DFT results

| Crystal | Symmetry | Case | Theory | Result |
|---|---|---|---|---|
| InAuPd2 | Fm-3m | at 10 GPa | LAK | mean density of states in a window of roughly ±0.2 eV centred on E_F 0.353 states/eV per atom; average band velocity magnitude at E_F 9.731 10⁵ m/s |
| VFeLa2S6 | Fm-3m | - | DFT (PBEsol) | mean density of states in a window of roughly ±0.2 eV centred on E_F 0.883 states/eV per atom; degree of spin polarisation around E_F 17.10 %; max. atomic spin moment m_s 1.982 μB |
| Mg10GeBi | C2 | at 1.5 GPa | DFT (PBEsol) | average volume per atom 21.8 Å^3/atom |
| cubic BiAlO3 | - | at 2.5 GPa | HSE06+D3(BJ) | theoretical energy band gap 2.78 eV |